{"formula": "F dopant at the O site of amorphous In-Ga-O with cation ratio In:Ga = 2:1", "case": "fourfold O site in the pristine host with Ga at 1.90 Å and In at 2.14, 2.20 and 2.43 Å, E_F = E_C, ½F2 and ½O2 as references", "xc": "HISS", "remark": "a learned potential made the glass; not checked against measurements; one site in one model; includes a lasting rearrangement of the glass", "E_form, charge state -1 [eV]": 2.20}
{"formula": "a-HfO2 with an OH site density of 6.7 sites/nm²", "case": "reaction [C4H9O3P]H* + Hf(MeCp)2Me(OMe) → [C4H9O3P]Hf(MeCp)2(OMe)* + CH4 (Hf(MeCp)2Me(OMe) = methoxo(methyl)bis(methylcyclopentadienyl)hafnium) at a full inhibitor layer of butylphosphonic acid (bound by BuPO3H2 + OH* → PC4H10O3* + H2O; 3.3 per nm²), less one molecule per cell,, 1.19 nm² supercell, gas pressure 10 Pa", "xc": "transition-state theory on ωB97M-V//r²SCAN+rVV10", "remark": "not checked against measurements; an unconfirmed saddle; one patch of a glass that a learned potential made; with estimated vibrations", "log10 of the net turnover frequency in s⁻¹ at 150 °C, neglecting competing reactions": -0.2, "log10 of the net turnover frequency in s⁻¹ at 250 °C, neglecting competing reactions": -0.1, "log10 of the net turnover frequency in s⁻¹ at 350 °C, neglecting competing reactions": -0.3}
{"formula": "Mn in place of one Mo atom 2.1 Å below the Mo(110) surface", "xc": "rev-vdW-DF2", "Mn height above the topmost atoms of the clean surface [angstrom]": -2.17, "Mn offset from the lattice site [angstrom]": 0.04, "Mn–Mo nearest-neighbour distance [angstrom]": 2.66, "Bader charge of the manganese atom [e]": 0.07, "change in the slab's magnetic moment [μB]": 2.1, "largest host-lattice atomic displacement u_max [angstrom]": 0.08}
{"formula": "CHNH adsorbed on the Si/Ti termination of Ti5Si3(0001)", "xc": "rev-vdW-DF2", "remark": "this method missed its lab check; the program warned about an electronic state", "formation energy E_f with respect to gaseous CH4, NH3 and H2 [eV]": -0.62}
{"formula": "amorphous InGaZnO4 of low density (4.75 g/cm³)", "case": "O atom (neighbours Ga at 1.81 Å (which has 4 O), In at 2.04 Å (4 O), Zn at 2.40 Å (5 O); 3.43 Å from the defect) at an O vacancy (charge 0; the missing O was bonded to 1 In and 2 Zn; nearest metals In at 2.0 Å, Zn at 2.2 Å, Zn at 2.6 Å, Ga at 3.1 Å and Ga at 3.3 Å)", "xc": "LAK with a full core hole on r²SCAN geometries", "remark": "such values missed their lab check; a learned potential made the glass; includes a lasting rearrangement of the glass", "O K-edge absorption onset shift relative to the same atom without the defect [eV]": -0.90, "O K-edge XANES centroid shift (same atom, with defect minus without) [eV]": -0.26}
{"formula": "Sc at the Σ7 (21-30)[0001] STGB in hcp Ru", "case": "substitutional at Ru site, 3.28 solute atoms/nm²", "xc": "LAK + Landauer transport", "remark": "the same calculation in r2SCAN missed its lab check on pure metals' clean boundaries; may not be converged", "solute-induced increase in specific grain boundary resistance [fΩ m²]": 0.266, "resistance-area product [fΩ m²]": 0.844, "mean electron reflectance [%]": 55.3, "Landauer–Büttiker conductance per unit area [×10¹⁵ S/m²]": 0.6549}
{"formula": "wurtzite GaN", "sg": "P63mc", "case": "interstitial Pt, net spin 0 μB at charge +4 and 1 μB at charge +3", "xc": "HISS", "remark": "one charge is never the lowest (negative U); the carrier changes its orbital on the way; such barriers missed their lab check, and real ones can be far lower", "Marcus electron-capture barrier, q = +4 [eV]": 1.51, "hole capture barrier E_b (classical, CCD, initial charge state q = +3) [eV]": 0.08, "nonradiative hole capture barrier in the Marcus approximation, charge state +3 before capture [eV]": 0.08}
{"formula": "cubic BN", "sg": "F-43m", "case": "decohesion between adjacent (110) planes, cleaved between atomic layers 1.28 Å apart, each surface terminated by both B and N", "xc": "r2SCAN", "rigid decohesion energy at an opening of 1.4 Å [J m-2]": 8.557, "rigid decohesion energy at an opening of 1.9 Å [J m-2]": 9.316, "rigid decohesion energy at an opening of 2.6 Å [J m-2]": 9.661, "rigid decohesion energy at an opening of 3.6 Å [J m-2]": 9.783, "rigid separation energy in the large-separation limit [J m-2]": 9.799}
{"formula": "isolated system of one neutral rubidium atom and one neutral mercury atom", "case": "lowest electronic state found, relative to the separated-atom limit", "xc": "scalar-relativistic LDA", "remark": "not checked against measurements", "interaction energy ΔE_int at 0.35 Å [eV]": 10051.0, "interaction energy ΔE_int at 0.4 Å [eV]": 6935.2, "interaction energy ΔE_int at 0.45 Å [eV]": 4879.7, "interaction energy ΔE_int at 0.5 Å [eV]": 3469.3, "interaction energy ΔE_int at 0.6 Å [eV]": 1872.8, "interaction energy ΔE_int at 0.7 Å [eV]": 1094.4}
{"formula": "non-crystalline In–Ga–Zn oxide with [In]:[Ga]:[Zn] = 2:1:3", "case": "O atom (bonded to 3 Zn; 4.00 Å from the defect) at an O vacancy holding two H (charge +2; as one H on metal and a hydroxyl; the missing O was bonded to 1 In and 3 Zn; nearest metals Zn at 1.7 Å, Zn at 2.2 Å, Zn at 2.2 Å, In at 2.5 Å and Zn at 3.0 Å)", "xc": "HSE06 on r²SCAN geometries", "remark": "such values missed their lab check; a learned potential made the glass", "¹⁷O quadrupolar coupling constant C_Q [MHz]": -2.08}
{"formula": "monoclinic (P21/c) ZrO2 with Ga on 12.5% of the cation sites and compensating vacancies on 3.12% of the O sites", "case": "clamped to the polar phase's (001) plane at 0% biaxial strain, in its own lowest orientation, one quasi-random Zr28Ga4O62 cell", "xc": "PBEsol", "remark": "not checked against measurements", "pseudocubic short-axis length [angstrom]": 5.036, "pseudocubic lattice parameter b_pc, with a_pc ≤ b_pc ≤ c_pc [angstrom]": 5.236, "longest pseudocubic lattice constant [angstrom]": 5.249}
{"formula": "β-Si3N4(0001) with 6.0 NH2/nm² and 6.0 NH/nm²", "case": "band of the antisymmetric Mo-F stretch of F bonded to Mo (2 modes per cell) at the reacting site after the step N-MoF5* + N2H4 → N-MoF4(NHNH2)* + HF (earlier: MoF6 binds at N-H and loses F as HF; one surface proton had also moved), simulation cell of 1.5 nm²", "xc": "r²SCAN+rVV10", "remark": "not checked against measurements; the product may have lower forms; less sure, as it couples to atoms that were held", "I_IR per cell (E ⊥ surface) [km/mol]": 97}
{"formula": "neutral complex [Co(C2O4)(H2O)4] in water", "case": "octahedral, quartet, ligand bound by 2 carboxyl O; ligand, in any protonation state: oxalate", "xc": "ωB97M-V/SMD//B3LYP-D4 with no outer waters", "IAO charge on Co [e]": 1.42, "intrinsic atomic orbital charge on the oxalate ligand [e]": -1.76, "mean IAO charge of the aqua ligands [e]": 0.08, "IAO partial charge of the most positively charged hydrogen atom [e]": 0.434, "spin population at the Co center": 2.79}
{"formula": "the reaction BH* → B* + H* on Ir(211) precovered with 14.6 F per nm²", "case": "1.09 nm² cell", "xc": "r²SCAN+rVV10//rev-vdW-DF2", "remark": "the same calculation in rev-vdW-DF2 missed its lab check on clean surfaces' barriers; the layer rearranges into a higher form than its reference, and a lower one may exist; the layer has a lower arrangement that the search missed; the layer rearranges into a lower form than its reference", "activation energy from the adsorbed reactant [eV]": 1.34}
{"formula": "SiO adsorbed on Al-terminated γ-TiAl(110)", "xc": "RPBE//rev-vdW-DF2", "remark": "the same calculation in rev-vdW-DF2 missed its lab check; some starts fell apart, so it may be short-lived", "E_ad (negative = bound) [eV]": -2.28, "formation energy E_f with respect to gaseous H2O, SiH4 and H2 [eV]": -0.92}
{"formula": "the reaction AlH(CH3)2F* → Al(CH3)2F* + H* on Al-terminated RuAl(100)", "xc": "rev-vdW-DF2", "remark": "this method puts whole depositions too far uphill", "surface reaction energy ΔE, each adsorbate in its own cell [eV]": 0.33}